DFT results

| Formula | Symmetry | Theory | Remark | Result |
|---|---|---|---|---|
| MnPd4Al3 | R-3m | DFT-r2SCAN | - | magnetisation μ0M 0.45 T; spin polarization P at the Fermi energy -12 % |
| K2BiNpS4 | P2/m | r2SCAN+rVV10 | - | K 3p electron count per atom (filled states) 6.0; occupied K 3p band center relative to the valence band maximum -14.39 eV; Bi 6s electron count per atom (filled states) 2.0; occupied Bi 6s band center relative to the valence band maximum -10.89 eV; Bi 6p electron count per atom (filled states) 2.1; Np 6d electron count per atom (filled states) 1.9 |
| Na2ZrF6 | P2_1/c | DFT-r2SCAN | - | shortest Zr–F bond length 2.01 angstrom; shortest Na–F bond length 2.23 angstrom |
| CsRb2TlCl4 | P2/m | r2SCAN+rVV10 | - | mean Bader basin volume V_Bader of Cs 38.1 Å^3; mean Bader basin volume V_Bader of Rb 28.8 Å^3; mean Bader basin volume V_Bader of Tl 34.7 Å^3; mean Bader basin volume V_Bader of Cl 38.0 Å^3 |
| Cs2Ra2O3 | P2_1/c | r2SCAN+rVV10 | - | main component Vzz of the EFG tensor at Cs 10.7 ×10²¹ V/m²; η of the EFG at Cs 0.04; Cs quadrupolar coupling magnitude 0.891 MHz; highest nuclear quadrupole resonance frequency of cesium 0.191 MHz; main component Vzz of the EFG tensor at Ra 34.8 ×10²¹ V/m²; η of the EFG at Ra 0.99 |
| PdIn2 | Fddd | DFT-r2SCAN | - | formation energy from the elements -0.45 eV per atom |
| NiCu3 | P6_3/mmc | DFT-r2SCAN | - | G-modulus 56.4 GPa; Young's modulus of elasticity 153 GPa; Poisson's ratio ν 0.36; D_calc 9.28 g cm⁻³; B 179 GPa; Ranganathan–Ostoja-Starzewski anisotropy index 0.47 |
| ZnNiFeF6 | P4_2nm | r2SCAN+U | - | main component Vzz of the EFG tensor at Zn 2.47 ×10²¹ V/m²; η of the EFG at Zn 0.48; Zn quadrupolar coupling magnitude 7.28 MHz; highest nuclear quadrupole resonance frequency of zinc 2.10 MHz; main component Vzz of the EFG tensor at Ni -2.16 ×10²¹ V/m²; η of the EFG at Ni 0.06 |
| Gd(SO4)Cl | P2_1/c | DFT-r2SCAN | - | 46 component of the elastic stiffness tensor in Voigt notation -4.6 GPa |
| SrPdAuAl2 | P4/nmm | DFT-r2SCAN | - | DOS at the Fermi level (SOC included) 0.53 per eV per atom |
| Pd3AuIn | Cmcm | DFT-r2SCAN | - | average Bader charge of Pd -0.17 e; average Bader charge of Au -0.35 e; average Bader charge of In 0.87 e |
| Ba4PdTi2O10 | Cmce | DFT-r2SCAN | - | r²SCAN energy gap without spin-orbit interaction 2.31 eV |
| Gd2Tl | P6_3/mmc | DFT-r2SCAN | - | imaginary part of the interband dielectric function at 3 eV 11; imaginary part of the interband dielectric function at 5 eV 7.5 |
| Co2GeO3 | P-1 | r2SCAN+U | - | bulk modulus B0 73 GPa |
| Ni3Ge2 | Pmma | DFT-r2SCAN | - | mean Bader basin volume V_Bader of Ni 11.1 Å^3; mean Bader basin volume V_Bader of Ge 14.6 Å^3 |
| SrZn2SnGe | I4mm | DFT-r2SCAN | - | Ge quadrupolar coupling magnitude 33.3 MHz; highest nuclear quadrupole resonance frequency of germanium 5.54 MHz |
| Rh4ZnGa3 | Pmmm | DFT-r2SCAN | - | Ga 4p electron count per atom (filled states) 2.1; centroid of the occupied Ga 4p PDOS (EF = 0) -4.58 eV |
| WP5O15 | P2_1/m | r2SCAN+U+rVV10 shifted to the HSE06 gap | - | calculated energy difference ΔE (absorption onset minus band gap) 0.67 eV; photon energy hν at the 10 per micron onset of direct absorption 3.81 eV; optical absorption coefficient for vertical transitions at a wavelength of 589 nm 0.00 per μm; limiting efficiency of a 0.5-micrometre-thick solar cell based on the direct absorption spectrum 3.4 % |
| Sc4SbTe4 | C2/m | r2SCAN+rVV10 | - | bulk modulus B0 51 GPa |
| Ni3P | Pnma | DFT-r2SCAN | metallic, and in good metals electrons carry most of the heat | B/G 3.14; longitudinal sound velocity 6.23 km s⁻¹; transverse sound velocity 2.94 km s⁻¹; average speed of sound 3.31 km s⁻¹; Debye temperature θD 445 K; minimum lattice thermal conductivity 1.4 W/mK |
| BaGeP | Pmma | r2SCAN+rVV10 | - | reflectance at 450 nm 27 %; reflectance at 550 nm 30 %; reflectance at 633 nm 31 %; reflectance at 650 nm 31 % |
| Mo5Fe | Cmmm | DFT-r2SCAN | - | mean Bader basin volume V_Bader of Mo 15.6 Å^3; mean Bader basin volume V_Bader of Fe 12.6 Å^3 |
| Sr3Au4Bi4 | Immm | r2SCAN+rVV10 | - | λ_dip (reflectance) 630 nm; reflectivity at the bottom of the spectral dip 44 % |
| YFe2SiC | Cmcm | DFT-r2SCAN | metallic, and in good metals electrons carry most of the heat | B/G 1.71; longitudinal sound velocity 6.55 km s⁻¹; transverse sound velocity 3.75 km s⁻¹; average speed of sound 4.17 km s⁻¹; Debye temperature θD 521 K; minimum lattice thermal conductivity 1.4 W/mK |
| LiMnInI4 | P2_1/m | r2SCAN+U+rVV10 | - | magnetic moment per atom 0.00 Bohr magnetons per atom |
| K2SnCl4 | Cmmm | r2SCAN+rVV10 | - | main component Vzz of the EFG tensor at K -0.88 ×10²¹ V/m²; η of the EFG at K 0.40; K quadrupolar coupling magnitude 1.28 MHz; highest nuclear quadrupole resonance frequency of potassium 0.656 MHz; main component Vzz of the EFG tensor at Sn 3.07 ×10²¹ V/m²; η of the EFG at Sn 0.56 |
| CaLaPt4In2 | P-6m2 | DFT-r2SCAN | - | DOS at the Fermi level (SOC included) 0.40 per eV per atom |
| Au6Al2Sn | C2/m | DFT-r2SCAN | - | reflectance at 450 nm 67 %; reflectance at 550 nm 70 %; reflectance at 633 nm 76 %; reflectance at 650 nm 76 % |
| C15H9NO6 | P-1 | DFT-HSE06 | - | calculated direct band gap 2.57 eV; calculated SOC-corrected band gap 2.57 eV |
| Ca4Pt3Bi8 | P-4m2 | r2SCAN+rVV10 | - | imaginary part of the interband dielectric function at 3 eV 6.6; imaginary part of the interband dielectric function at 5 eV 6.6 |
| Rb2CaP2O6 | R-3m | DFT-r2SCAN | - | B/G 1.92; longitudinal sound velocity 5.80 km s⁻¹; transverse sound velocity 3.22 km s⁻¹; average speed of sound 3.58 km s⁻¹; Debye temperature θD 427 K; minimum lattice thermal conductivity 1.1 W/mK |
| Y2MgPt4Si3 | P-4m2 | DFT-r2SCAN | - | Y 4d partial density of states at the Fermi level per eV per Y atom 0.65; Pt 5d partial density of states at the Fermi level per eV per Pt atom 0.31; Si 3p partial density of states at the Fermi level per eV per Si atom 0.33 |